DFT results

* Cl3 Cr2 F3 (No. 146): LDA+U average electron effective mass 4.78 mₑ